Relaxed structures from a DFT study of Ni at the Σ9 (114)[1-10] symmetric tilt grain boundary in fcc Cu

They can include metastable forms and reference structures, such as a clean host or a free molecule. Learned potentials proposed many of the starting structures, and made any amorphous part.

A periodic cell (Cu215Ni), relaxed in r2SCAN with the first 32 atoms held:
216
Lattice="10.1135 0 0 5.0567 10.727 0 0 0 22.9923" pbc="T T T"
Cu 5.689 7.987 0.037
Cu 8.217 7.987 0.037
Cu 10.745 7.987 0.037
Cu 13.273 7.987 0.037
Cu 3.16 4.641 0.603
Cu 5.689 4.641 0.603
Cu 8.217 4.641 0.603
Cu 10.745 4.641 0.603
Cu 0.632 0.581 1.017
Cu 3.16 0.581 1.017
Cu 5.689 0.581 1.017
Cu 8.217 0.581 1.017
Cu 4.425 6.601 1.585
Cu 6.953 6.601 1.585
Cu 9.481 6.601 1.585
Cu 12.009 6.601 1.585
Cu 0.632 1.237 21.408
Cu 3.16 1.237 21.408
Cu 5.689 1.237 21.408
Cu 8.217 1.237 21.408
Cu 4.425 5.945 21.976
Cu 6.953 5.945 21.976
Cu 9.481 5.945 21.976
Cu 12.009 5.945 21.976
Cu 6.953 10.004 22.389
Cu 9.481 10.004 22.389
Cu 12.009 10.004 22.389
Cu 14.538 10.004 22.389
Cu 1.896 2.623 22.955
Cu 4.425 2.623 22.955
Cu 6.953 2.623 22.955
Cu 9.481 2.623 22.955
Cu 4.425 9.209 2.014
Cu 6.953 9.209 2.015
Cu 9.482 9.209 2.015
Cu 12.01 9.209 2.016
Cu 3.162 2.745 2.146
Cu 5.69 2.745 2.145
Cu 8.219 2.745 2.146
Cu 10.747 2.745 2.147
Cu 3.162 5.033 3.028
Cu 5.69 5.032 3.027
Cu 8.219 5.033 3.028
Cu 10.747 5.034 3.028
Cu 1.898 0.832 3.16
Cu 4.426 0.831 3.16
Cu 6.954 0.832 3.16
Cu 9.482 0.832 3.16
Cu 5.689 7.465 3.579
Cu 8.219 7.465 3.581
Cu 10.745 7.466 3.579
Cu 13.272 7.465 3.581
Cu 1.898 3.259 4.226
Cu 4.427 3.258 4.224
Cu 6.955 3.258 4.224
Cu 9.483 3.26 4.226
Cu 5.691 9.757 4.308
Cu 8.221 9.757 4.309
Cu 10.748 9.757 4.308
Cu 13.275 9.757 4.309
Cu 4.428 5.732 5.044
Cu 6.956 5.731 5.044
Cu 9.486 5.734 5.047
Cu 12.012 5.734 5.047
Cu 3.166 1.402 5.249
Cu 5.692 1.402 5.248
Cu 8.219 1.402 5.249
Cu 10.749 1.405 5.248
Cu 4.427 8.042 5.75
Cu 6.959 8.042 5.749
Cu 9.492 8.043 5.759
Cu 12.007 8.044 5.759
Cu 3.165 3.954 6.248
Cu 5.693 3.952 6.247
Cu 8.221 3.953 6.248
Cu 10.75 3.956 6.25
Cu 9.492 10.346 6.459
Cu 12.009 10.347 6.459
Cu 6.959 10.352 6.452
Cu 14.542 10.352 6.452
Cu 3.167 6.329 7.189
Cu 5.694 6.328 7.189
Cu 8.22 6.328 7.189
Cu 10.75 6.342 7.196
Cu 1.903 2.099 7.27
Cu 4.431 2.097 7.271
Cu 6.958 2.097 7.271
Cu 9.486 2.099 7.27
Cu 5.697 8.621 7.917
Cu 8.239 8.622 7.915
Ni 10.754 8.63 7.91
Cu 13.269 8.623 7.916
Cu 4.431 4.526 8.334
Cu 6.959 4.526 8.334
Cu 9.488 4.53 8.334
Cu 12.015 4.531 8.334
Cu 0.639 0.327 8.467
Cu 3.167 0.327 8.468
Cu 5.695 0.32 8.467
Cu 8.225 0.328 8.468
Cu 3.165 2.615 9.348
Cu 5.694 2.612 9.347
Cu 8.223 2.616 9.348
Cu 10.751 2.617 9.347
Cu 4.429 6.879 9.479
Cu 6.962 6.879 9.478
Cu 9.496 6.894 9.463
Cu 12.009 6.895 9.463
Cu 6.963 9.486 9.907
Cu 9.497 9.479 9.896
Cu 12.01 9.48 9.897
Cu 14.544 9.486 9.907
Cu 3.166 4.785 10.473
Cu 5.697 4.779 10.476
Cu 8.227 4.784 10.473
Cu 10.754 4.785 10.474
Cu 0.638 0.719 10.89
Cu 3.167 0.716 10.89
Cu 5.694 0.714 10.888
Cu 8.222 0.717 10.89
Cu 1.902 2.736 11.529
Cu 4.43 2.735 11.528
Cu 6.959 2.735 11.528
Cu 9.487 2.736 11.529
Cu 5.696 8.1 11.455
Cu 8.226 8.102 11.456
Cu 10.753 8.101 11.458
Cu 13.279 8.102 11.456
Cu 4.431 6.084 12.094
Cu 6.962 6.084 12.093
Cu 9.489 6.083 12.094
Cu 12.018 6.084 12.095
Cu 6.957 10.14 12.508
Cu 9.484 10.141 12.509
Cu 12.015 10.141 12.509
Cu 14.542 10.14 12.508
Cu 3.167 4.122 13.076
Cu 5.695 4.124 13.074
Cu 8.223 4.122 13.076
Cu 10.752 4.123 13.076
Cu 3.164 1.513 13.508
Cu 5.693 1.512 13.505
Cu 8.222 1.512 13.507
Cu 10.749 1.511 13.504
Cu 4.431 7.977 13.639
Cu 6.96 7.977 13.639
Cu 9.489 7.977 13.639
Cu 12.016 7.977 13.639
Cu 4.432 5.689 14.519
Cu 6.96 5.689 14.519
Cu 9.488 5.688 14.519
Cu 12.017 5.689 14.519
Cu 5.693 9.89 14.651
Cu 8.221 9.89 14.653
Cu 10.75 9.89 14.652
Cu 13.279 9.89 14.653
Cu 1.902 3.256 15.07
Cu 4.431 3.256 15.069
Cu 6.958 3.256 15.069
Cu 9.488 3.256 15.07
Cu 5.695 7.462 15.718
Cu 8.223 7.463 15.717
Cu 10.751 7.462 15.718
Cu 13.279 7.463 15.717
Cu 1.898 0.963 15.801
Cu 4.427 0.963 15.8
Cu 6.956 0.963 15.8
Cu 9.485 0.963 15.801
Cu 3.166 4.99 16.537
Cu 5.694 4.99 16.537
Cu 8.223 4.99 16.537
Cu 10.751 4.991 16.537
Cu 4.428 9.317 16.742
Cu 6.955 9.317 16.742
Cu 9.484 9.317 16.741
Cu 12.012 9.317 16.741
Cu 3.163 2.68 17.241
Cu 5.691 2.68 17.242
Cu 8.22 2.68 17.241
Cu 10.748 2.68 17.243
Cu 4.427 6.769 17.742
Cu 6.956 6.769 17.742
Cu 9.484 6.769 17.743
Cu 12.013 6.769 17.743
Cu 0.632 0.369 17.948
Cu 3.16 0.369 17.947
Cu 5.689 0.369 17.947
Cu 8.217 0.369 17.946
Cu 4.427 4.396 18.683
Cu 6.956 4.396 18.683
Cu 9.484 4.396 18.684
Cu 12.012 4.396 18.684
Cu 5.689 8.623 18.767
Cu 8.217 8.623 18.766
Cu 10.746 8.623 18.766
Cu 13.274 8.623 18.766
Cu 1.896 2.103 19.414
Cu 4.424 2.103 19.414
Cu 6.953 2.103 19.414
Cu 9.48 2.103 19.414
Cu 3.161 6.196 19.833
Cu 5.69 6.197 19.832
Cu 8.218 6.196 19.833
Cu 10.746 6.196 19.832
Cu 6.952 10.397 19.965
Cu 9.48 10.398 19.965
Cu 12.008 10.398 19.964
Cu 14.537 10.398 19.965
Cu 4.423 8.109 20.846
Cu 6.952 8.109 20.846
Cu 9.481 8.109 20.845
Cu 12.009 8.109 20.845
Cu 3.161 3.848 20.979
Cu 5.69 3.847 20.977
Cu 8.218 3.847 20.978
Cu 10.746 3.847 20.978

A slab (Cu215Ni), relaxed in r2SCAN with the first 32 atoms held:
216
Lattice="10.1135 0 0 5.0567 10.727 0 0 0 35.8" pbc="T T F"
Cu 0.633 1.252 16.306
Cu 3.161 1.252 16.306
Cu 5.69 1.252 16.306
Cu 8.218 1.252 16.306
Cu 4.426 5.955 16.878
Cu 6.954 5.955 16.878
Cu 9.482 5.955 16.878
Cu 12.01 5.955 16.878
Cu 6.954 10.02 17.302
Cu 9.482 10.02 17.302
Cu 12.01 10.02 17.302
Cu 14.539 10.02 17.302
Cu 1.897 2.639 17.849
Cu 4.426 2.639 17.849
Cu 6.954 2.639 17.849
Cu 9.482 2.639 17.849
Cu 5.69 8.003 17.95
Cu 8.218 8.003 17.95
Cu 10.746 8.003 17.95
Cu 13.274 8.003 17.95
Cu 3.161 4.656 18.496
Cu 5.69 4.656 18.496
Cu 8.218 4.656 18.496
Cu 10.746 4.656 18.496
Cu 0.633 0.592 18.92
Cu 3.161 0.592 18.92
Cu 5.69 0.592 18.92
Cu 8.218 0.592 18.92
Cu 4.426 6.616 19.492
Cu 6.954 6.616 19.492
Cu 9.482 6.616 19.492
Cu 12.01 6.616 19.492
Cu 5.681 8.278 6.501
Cu 8.21 8.278 6.501
Cu 10.738 8.278 6.501
Cu 13.266 8.278 6.501
Cu 4.417 6.106 6.95
Cu 6.946 6.106 6.95
Cu 9.474 6.106 6.95
Cu 12.002 6.106 6.95
Cu 6.945 10.294 7.476
Cu 9.473 10.295 7.476
Cu 12.002 10.294 7.476
Cu 14.53 10.294 7.476
Cu 3.152 4.061 7.905
Cu 5.68 4.061 7.905
Cu 8.209 4.061 7.905
Cu 10.737 4.061 7.904
Cu 4.417 8.01 8.541
Cu 6.945 8.01 8.541
Cu 9.473 8.01 8.541
Cu 12.002 8.01 8.541
Cu 3.152 1.515 8.581
Cu 5.68 1.515 8.581
Cu 8.209 1.515 8.581
Cu 10.737 1.516 8.58
Cu 4.415 5.664 9.338
Cu 6.944 5.664 9.338
Cu 9.472 5.664 9.338
Cu 12 5.664 9.338
Cu 5.683 9.898 9.59
Cu 8.211 9.897 9.59
Cu 10.739 9.898 9.59
Cu 13.268 9.898 9.59
Cu 1.888 3.264 9.946
Cu 4.417 3.265 9.946
Cu 6.945 3.264 9.946
Cu 9.473 3.264 9.946
Cu 5.682 7.438 10.586
Cu 8.21 7.438 10.585
Cu 10.738 7.437 10.586
Cu 13.267 7.438 10.585
Cu 1.893 0.964 10.775
Cu 4.421 0.964 10.775
Cu 6.949 0.964 10.775
Cu 9.478 0.964 10.775
Cu 3.154 5.005 11.399
Cu 5.682 5.005 11.399
Cu 8.211 5.005 11.399
Cu 10.739 5.005 11.399
Cu 4.422 9.294 11.661
Cu 6.95 9.294 11.661
Cu 9.479 9.294 11.661
Cu 12.007 9.294 11.661
Cu 3.16 2.7 12.144
Cu 5.688 2.7 12.144
Cu 8.217 2.7 12.144
Cu 10.745 2.7 12.144
Cu 4.422 6.779 12.632
Cu 6.951 6.779 12.632
Cu 9.479 6.779 12.631
Cu 12.008 6.779 12.631
Cu 0.633 0.368 12.876
Cu 3.161 0.368 12.876
Cu 5.69 0.368 12.876
Cu 8.219 0.368 12.876
Cu 4.425 4.417 13.568
Cu 6.953 4.417 13.568
Cu 9.482 4.417 13.567
Cu 12.01 4.417 13.567
Cu 5.69 8.623 13.689
Cu 8.218 8.623 13.688
Cu 10.746 8.623 13.688
Cu 13.275 8.623 13.688
Cu 1.899 2.12 14.314
Cu 4.427 2.12 14.314
Cu 6.956 2.12 14.314
Cu 9.484 2.12 14.314
Cu 3.162 6.211 14.731
Cu 5.69 6.212 14.731
Cu 8.218 6.211 14.731
Cu 10.747 6.211 14.731
Cu 6.956 10.402 14.882
Cu 9.484 10.402 14.882
Cu 12.012 10.402 14.882
Cu 14.541 10.402 14.883
Cu 4.425 8.119 15.766
Cu 6.954 8.119 15.766
Cu 9.482 8.119 15.766
Cu 12.01 8.119 15.766
Cu 3.16 3.863 15.871
Cu 5.689 3.863 15.871
Cu 8.217 3.863 15.871
Cu 10.746 3.864 15.871
Cu 4.424 9.227 19.928
Cu 6.954 9.227 19.928
Cu 9.482 9.227 19.927
Cu 12.009 9.227 19.927
Cu 3.162 2.756 20.032
Cu 5.69 2.756 20.034
Cu 8.219 2.755 20.033
Cu 10.747 2.755 20.032
Cu 3.164 5.04 20.915
Cu 5.692 5.04 20.917
Cu 8.22 5.039 20.916
Cu 10.749 5.039 20.915
Cu 1.898 0.848 21.067
Cu 4.426 0.847 21.066
Cu 6.955 0.847 21.066
Cu 9.483 0.848 21.067
Cu 5.691 7.484 21.485
Cu 8.22 7.483 21.485
Cu 10.748 7.483 21.483
Cu 13.276 7.483 21.485
Cu 1.898 3.26 22.109
Cu 4.426 3.26 22.111
Cu 6.955 3.26 22.111
Cu 9.482 3.26 22.109
Cu 5.689 9.781 22.232
Cu 8.218 9.78 22.23
Cu 10.746 9.78 22.231
Cu 13.274 9.78 22.23
Cu 4.426 5.733 22.924
Cu 6.955 5.733 22.924
Cu 9.483 5.731 22.922
Cu 12.01 5.731 22.922
Cu 3.157 1.417 23.168
Cu 5.687 1.415 23.164
Cu 8.217 1.417 23.168
Cu 10.744 1.419 23.168
Cu 4.423 8.065 23.654
Cu 6.953 8.065 23.654
Cu 9.481 8.062 23.655
Cu 12.008 8.063 23.655
Cu 3.158 3.931 24.137
Cu 5.686 3.932 24.138
Cu 8.215 3.931 24.137
Cu 10.743 3.931 24.135
Cu 6.947 10.371 24.398
Cu 9.475 10.369 24.397
Cu 12.004 10.369 24.397
Cu 14.533 10.371 24.398
Cu 3.154 6.326 25.026
Cu 5.686 6.333 25.023
Cu 8.217 6.326 25.026
Cu 10.742 6.325 25.025
Cu 1.884 2.08 25.216
Cu 4.418 2.074 25.209
Cu 6.948 2.074 25.209
Cu 9.482 2.081 25.217
Cu 8.209 8.63 25.849
Cu 13.268 8.63 25.849
Cu 5.682 8.637 25.851
Cu 10.738 8.629 25.852
Cu 4.419 4.536 26.206
Cu 6.949 4.537 26.206
Cu 9.482 4.522 26.208
Cu 11.999 4.522 26.208
Cu 0.625 0.32 26.456
Cu 3.153 0.303 26.456
Cu 5.682 0.302 26.458
Cu 8.21 0.303 26.456
Cu 3.146 2.648 27.248
Cu 5.683 2.648 27.248
Cu 8.219 2.648 27.248
Cu 4.418 6.884 27.216
Cu 6.946 6.884 27.216
Cu 9.475 6.881 27.215
Cu 12.002 6.881 27.214
Ni 10.74 2.655 27.262
Cu 6.945 9.434 27.889
Cu 9.474 9.429 27.892
Cu 12.005 9.429 27.892
Cu 14.534 9.434 27.889
Cu 3.158 4.937 28.316
Cu 5.683 4.935 28.318
Cu 8.207 4.938 28.316
Cu 10.739 4.927 28.306
Cu 3.158 0.747 28.84
Cu 5.683 0.747 28.845
Cu 8.208 0.748 28.84
Cu 0.626 0.762 28.823
Cu 1.887 2.924 29.277
Cu 4.418 2.92 29.286
Cu 6.948 2.92 29.286
Cu 9.478 2.925 29.277

A slab (Cu215Ni), relaxed in r2SCAN with the first 32 atoms held:
216
Lattice="10.1135 0 0 5.0567 10.727 0 0 0 35.8" pbc="T T F"
Cu 0.633 1.252 16.306
Cu 3.161 1.252 16.306
Cu 5.69 1.252 16.306
Cu 8.218 1.252 16.306
Cu 4.426 5.955 16.878
Cu 6.954 5.955 16.878
Cu 9.482 5.955 16.878
Cu 12.01 5.955 16.878
Cu 6.954 10.02 17.302
Cu 9.482 10.02 17.302
Cu 12.01 10.02 17.302
Cu 14.539 10.02 17.302
Cu 1.897 2.639 17.849
Cu 4.426 2.639 17.849
Cu 6.954 2.639 17.849
Cu 9.482 2.639 17.849
Cu 5.69 8.003 17.95
Cu 8.218 8.003 17.95
Cu 10.746 8.003 17.95
Cu 13.274 8.003 17.95
Cu 3.161 4.656 18.496
Cu 5.69 4.656 18.496
Cu 8.218 4.656 18.496
Cu 10.746 4.656 18.496
Cu 0.633 0.592 18.92
Cu 3.161 0.592 18.92
Cu 5.69 0.592 18.92
Cu 8.218 0.592 18.92
Cu 4.426 6.616 19.492
Cu 6.954 6.616 19.492
Cu 9.482 6.616 19.492
Cu 12.01 6.616 19.492
Cu 5.681 8.278 6.501
Cu 8.209 8.278 6.501
Cu 10.738 8.278 6.501
Cu 13.266 8.278 6.501
Cu 4.417 6.106 6.95
Cu 6.945 6.106 6.95
Cu 9.474 6.106 6.95
Cu 12.002 6.106 6.95
Cu 6.945 10.294 7.476
Cu 9.473 10.295 7.476
Cu 12.002 10.295 7.476
Cu 14.53 10.295 7.476
Cu 3.152 4.062 7.904
Cu 5.68 4.062 7.905
Cu 8.209 4.061 7.904
Cu 10.737 4.061 7.904
Cu 4.417 8.01 8.541
Cu 6.945 8.01 8.541
Cu 9.473 8.01 8.541
Cu 12.002 8.01 8.541
Cu 3.152 1.516 8.58
Cu 5.68 1.516 8.581
Cu 8.209 1.516 8.58
Cu 10.737 1.516 8.58
Cu 4.415 5.664 9.338
Cu 6.944 5.664 9.338
Cu 9.472 5.664 9.337
Cu 12 5.664 9.337
Cu 5.682 9.898 9.59
Cu 8.211 9.898 9.59
Cu 10.739 9.898 9.59
Cu 13.267 9.898 9.59
Cu 1.888 3.265 9.946
Cu 4.416 3.265 9.946
Cu 6.945 3.265 9.946
Cu 9.473 3.265 9.946
Cu 5.682 7.438 10.585
Cu 8.21 7.438 10.586
Cu 10.738 7.438 10.586
Cu 13.267 7.438 10.586
Cu 1.893 0.964 10.775
Cu 4.421 0.965 10.775
Cu 6.949 0.965 10.775
Cu 9.478 0.964 10.775
Cu 3.154 5.005 11.399
Cu 5.682 5.005 11.399
Cu 8.211 5.005 11.399
Cu 10.739 5.005 11.399
Cu 4.422 9.294 11.661
Cu 6.95 9.294 11.661
Cu 9.479 9.294 11.661
Cu 12.007 9.294 11.661
Cu 3.159 2.7 12.144
Cu 5.688 2.7 12.144
Cu 8.216 2.7 12.144
Cu 10.745 2.7 12.143
Cu 4.422 6.779 12.631
Cu 6.951 6.779 12.631
Cu 9.479 6.779 12.632
Cu 12.007 6.779 12.632
Cu 0.633 0.369 12.876
Cu 3.162 0.369 12.876
Cu 5.69 0.369 12.876
Cu 8.218 0.368 12.876
Cu 4.425 4.416 13.567
Cu 6.953 4.417 13.567
Cu 9.482 4.417 13.567
Cu 12.01 4.417 13.568
Cu 5.69 8.623 13.688
Cu 8.218 8.623 13.688
Cu 10.746 8.623 13.688
Cu 13.275 8.623 13.688
Cu 1.899 2.12 14.314
Cu 4.427 2.12 14.314
Cu 6.956 2.12 14.314
Cu 9.484 2.12 14.314
Cu 3.162 6.211 14.731
Cu 5.69 6.211 14.731
Cu 8.218 6.211 14.731
Cu 10.747 6.211 14.732
Cu 6.956 10.402 14.882
Cu 9.484 10.402 14.882
Cu 12.012 10.402 14.882
Cu 14.541 10.402 14.882
Cu 4.425 8.119 15.766
Cu 6.954 8.119 15.766
Cu 9.482 8.119 15.766
Cu 12.01 8.119 15.766
Cu 3.16 3.863 15.871
Cu 5.689 3.863 15.871
Cu 8.217 3.864 15.871
Cu 10.745 3.863 15.871
Cu 4.425 9.228 19.927
Cu 6.953 9.228 19.927
Cu 9.481 9.227 19.928
Cu 12.01 9.227 19.928
Cu 3.163 2.756 20.032
Cu 5.691 2.755 20.034
Cu 8.218 2.756 20.032
Cu 10.747 2.755 20.032
Cu 3.163 5.04 20.916
Cu 5.692 5.039 20.917
Cu 8.22 5.039 20.916
Cu 10.748 5.039 20.915
Cu 1.898 0.848 21.067
Cu 4.425 0.847 21.067
Cu 6.956 0.847 21.067
Cu 9.483 0.848 21.067
Cu 5.691 7.484 21.484
Cu 8.22 7.484 21.483
Cu 10.748 7.483 21.485
Cu 13.276 7.485 21.483
Cu 1.897 3.259 22.109
Cu 4.425 3.259 22.111
Cu 6.955 3.259 22.111
Cu 9.483 3.259 22.11
Cu 5.69 9.781 22.232
Cu 8.216 9.781 22.235
Cu 10.746 9.78 22.229
Cu 13.277 9.782 22.236
Cu 4.425 5.733 22.922
Cu 6.955 5.732 22.923
Cu 9.483 5.73 22.923
Cu 12.01 5.731 22.923
Cu 3.157 1.416 23.168
Cu 5.687 1.415 23.166
Cu 8.217 1.416 23.168
Cu 10.744 1.415 23.165
Cu 4.423 8.066 23.653
Cu 6.953 8.065 23.653
Cu 9.481 8.064 23.653
Cu 12.009 8.064 23.653
Cu 3.156 3.928 24.138
Cu 5.686 3.933 24.136
Cu 8.217 3.928 24.138
Cu 10.743 3.927 24.138
Cu 6.941 10.372 24.407
Cu 9.475 10.369 24.398
Cu 12.006 10.37 24.398
Cu 14.54 10.373 24.408
Cu 3.157 6.33 25.021
Cu 5.686 6.334 25.023
Cu 8.214 6.33 25.021
Cu 10.742 6.329 25.024
Cu 1.884 2.064 25.213
Cu 4.418 2.076 25.211
Cu 6.947 2.077 25.211
Cu 9.482 2.065 25.214
Cu 5.682 8.641 25.843
Cu 8.212 8.63 25.847
Cu 10.739 8.631 25.848
Cu 13.265 8.631 25.848
Cu 4.419 4.538 26.206
Cu 6.948 4.539 26.206
Cu 9.476 4.535 26.207
Cu 12.004 4.535 26.207
Ni 0.626 0.299 26.459
Cu 3.143 0.306 26.454
Cu 5.682 0.305 26.456
Cu 8.221 0.307 26.455
Cu 10.739 2.638 27.248
Cu 4.417 6.886 27.213
Cu 6.946 6.886 27.213
Cu 9.473 6.884 27.216
Cu 12.004 6.885 27.216
Cu 3.153 2.651 27.252
Cu 5.682 2.651 27.253
Cu 8.211 2.652 27.252
Cu 6.941 9.439 27.873
Cu 9.473 9.432 27.887
Cu 12.005 9.432 27.887
Cu 14.536 9.44 27.873
Cu 3.155 4.937 28.318
Cu 5.682 4.937 28.319
Cu 8.21 4.938 28.318
Cu 10.739 4.931 28.314
Cu 0.625 0.75 28.82
Cu 3.156 0.75 28.84
Cu 5.682 0.746 28.844
Cu 8.209 0.75 28.84
Cu 1.889 2.921 29.29
Cu 4.417 2.919 29.292
Cu 6.947 2.919 29.292
Cu 9.476 2.921 29.29

A slab (Cu215Ni), relaxed in r2SCAN with the first 32 atoms held:
216
Lattice="10.1135 0 0 5.0567 10.727 0 0 0 35.8" pbc="T T F"
Cu 0.633 1.252 16.306
Cu 3.161 1.252 16.306
Cu 5.69 1.252 16.306
Cu 8.218 1.252 16.306
Cu 4.426 5.955 16.878
Cu 6.954 5.955 16.878
Cu 9.482 5.955 16.878
Cu 12.01 5.955 16.878
Cu 6.954 10.02 17.302
Cu 9.482 10.02 17.302
Cu 12.01 10.02 17.302
Cu 14.539 10.02 17.302
Cu 1.897 2.639 17.849
Cu 4.426 2.639 17.849
Cu 6.954 2.639 17.849
Cu 9.482 2.639 17.849
Cu 5.69 8.003 17.95
Cu 8.218 8.003 17.95
Cu 10.746 8.003 17.95
Cu 13.274 8.003 17.95
Cu 3.161 4.656 18.496
Cu 5.69 4.656 18.496
Cu 8.218 4.656 18.496
Cu 10.746 4.656 18.496
Cu 0.633 0.592 18.92
Cu 3.161 0.592 18.92
Cu 5.69 0.592 18.92
Cu 8.218 0.592 18.92
Cu 4.426 6.616 19.492
Cu 6.954 6.616 19.492
Cu 9.482 6.616 19.492
Cu 12.01 6.616 19.492
Cu 5.681 8.278 6.501
Cu 8.209 8.278 6.501
Cu 10.738 8.278 6.501
Cu 13.266 8.278 6.501
Cu 4.417 6.106 6.95
Cu 6.945 6.106 6.95
Cu 9.474 6.106 6.95
Cu 12.002 6.106 6.95
Cu 6.945 10.294 7.476
Cu 9.473 10.294 7.476
Cu 12.002 10.294 7.476
Cu 14.53 10.294 7.476
Cu 3.152 4.061 7.904
Cu 5.68 4.061 7.904
Cu 8.209 4.061 7.904
Cu 10.737 4.061 7.904
Cu 4.417 8.01 8.541
Cu 6.945 8.01 8.541
Cu 9.473 8.01 8.541
Cu 12.002 8.01 8.541
Cu 3.152 1.515 8.581
Cu 5.68 1.515 8.581
Cu 8.209 1.515 8.58
Cu 10.737 1.515 8.58
Cu 4.415 5.664 9.337
Cu 6.944 5.664 9.337
Cu 9.472 5.664 9.337
Cu 12 5.664 9.338
Cu 5.683 9.897 9.59
Cu 8.211 9.897 9.59
Cu 10.739 9.898 9.59
Cu 13.267 9.897 9.59
Cu 1.888 3.264 9.946
Cu 4.416 3.264 9.946
Cu 6.945 3.264 9.946
Cu 9.473 3.264 9.946
Cu 5.682 7.438 10.585
Cu 8.21 7.437 10.585
Cu 10.738 7.437 10.585
Cu 13.267 7.438 10.585
Cu 1.893 0.964 10.775
Cu 4.421 0.964 10.775
Cu 6.949 0.964 10.775
Cu 9.478 0.964 10.775
Cu 3.154 5.005 11.399
Cu 5.682 5.005 11.399
Cu 8.211 5.005 11.399
Cu 10.739 5.005 11.399
Cu 4.422 9.294 11.661
Cu 6.95 9.294 11.661
Cu 9.479 9.294 11.661
Cu 12.007 9.294 11.661
Cu 3.16 2.7 12.144
Cu 5.688 2.7 12.143
Cu 8.216 2.7 12.143
Cu 10.745 2.7 12.144
Cu 4.422 6.779 12.631
Cu 6.951 6.779 12.632
Cu 9.479 6.78 12.631
Cu 12.008 6.779 12.631
Cu 0.633 0.368 12.876
Cu 3.162 0.368 12.876
Cu 5.69 0.368 12.876
Cu 8.218 0.368 12.876
Cu 4.425 4.417 13.568
Cu 6.954 4.416 13.567
Cu 9.482 4.417 13.568
Cu 12.01 4.417 13.567
Cu 5.69 8.623 13.688
Cu 8.218 8.623 13.688
Cu 10.746 8.623 13.688
Cu 13.275 8.623 13.688
Cu 1.899 2.12 14.314
Cu 4.427 2.12 14.314
Cu 6.956 2.12 14.313
Cu 9.484 2.12 14.314
Cu 3.162 6.211 14.731
Cu 5.69 6.211 14.731
Cu 8.219 6.211 14.731
Cu 10.747 6.211 14.731
Cu 6.956 10.402 14.882
Cu 9.484 10.402 14.882
Cu 12.012 10.402 14.882
Cu 14.541 10.402 14.882
Cu 4.425 8.118 15.766
Cu 6.954 8.119 15.766
Cu 9.482 8.119 15.766
Cu 12.011 8.119 15.766
Cu 3.16 3.863 15.871
Cu 5.689 3.863 15.871
Cu 8.217 3.863 15.871
Cu 10.745 3.863 15.871
Cu 4.425 9.227 19.928
Cu 6.953 9.227 19.928
Cu 9.482 9.227 19.928
Cu 12.01 9.227 19.927
Cu 3.163 2.755 20.032
Cu 5.691 2.756 20.032
Cu 8.218 2.756 20.033
Cu 10.746 2.755 20.032
Cu 3.164 5.039 20.916
Cu 5.692 5.04 20.917
Cu 8.219 5.04 20.917
Cu 10.747 5.039 20.916
Cu 1.898 0.848 21.067
Cu 4.427 0.847 21.067
Cu 6.955 0.848 21.067
Cu 9.482 0.847 21.067
Cu 5.691 7.484 21.485
Cu 8.219 7.483 21.485
Cu 10.748 7.483 21.484
Cu 13.277 7.484 21.484
Cu 1.897 3.259 22.108
Cu 4.427 3.258 22.11
Cu 6.954 3.26 22.112
Cu 9.481 3.259 22.11
Cu 5.689 9.78 22.232
Cu 8.217 9.78 22.232
Cu 10.746 9.78 22.232
Cu 13.274 9.78 22.232
Cu 4.424 5.733 22.925
Cu 6.954 5.734 22.925
Cu 9.483 5.733 22.925
Cu 12.011 5.732 22.92
Cu 3.159 1.415 23.166
Cu 5.687 1.415 23.167
Cu 8.214 1.415 23.167
Cu 10.743 1.415 23.166
Cu 4.423 8.065 23.655
Cu 6.952 8.065 23.657
Cu 9.48 8.065 23.655
Cu 12.009 8.064 23.652
Cu 3.159 3.929 24.133
Cu 5.686 3.932 24.138
Cu 8.214 3.933 24.139
Cu 10.742 3.929 24.133
Cu 6.947 10.37 24.402
Cu 9.476 10.369 24.402
Cu 12.004 10.367 24.4
Cu 14.531 10.369 24.402
Cu 3.155 6.328 25.024
Cu 5.685 6.332 25.027
Cu 8.215 6.332 25.027
Cu 10.744 6.329 25.024
Cu 1.89 2.076 25.211
Cu 4.419 2.075 25.212
Cu 6.947 2.073 25.212
Cu 9.474 2.075 25.212
Cu 5.681 8.633 25.856
Cu 8.211 8.634 25.856
Cu 10.741 8.624 25.854
Cu 13.264 8.623 25.854
Cu 4.419 4.538 26.206
Cu 6.948 4.537 26.209
Cu 9.476 4.538 26.206
Cu 12.004 4.535 26.197
Cu 0.622 0.308 26.462
Cu 3.155 0.308 26.462
Cu 5.685 0.297 26.464
Cu 8.205 0.297 26.464
Ni 12.002 6.849 27.14
Cu 4.398 6.891 27.219
Cu 6.946 6.887 27.215
Cu 9.493 6.891 27.219
Cu 5.681 2.648 27.254
Cu 8.212 2.648 27.254
Cu 3.153 2.659 27.253
Cu 10.74 2.659 27.254
Cu 6.946 9.437 27.895
Cu 9.473 9.432 27.897
Cu 12.003 9.389 27.891
Cu 14.533 9.432 27.898
Cu 5.678 4.943 28.315
Cu 8.215 4.943 28.315
Cu 3.143 4.963 28.308
Cu 10.75 4.963 28.307
Cu 5.686 0.745 28.846
Cu 8.207 0.745 28.846
Cu 0.624 0.757 28.846
Cu 3.155 0.758 28.846
Cu 1.89 2.938 29.291
Cu 4.417 2.933 29.289
Cu 6.947 2.926 29.29
Cu 9.476 2.932 29.289
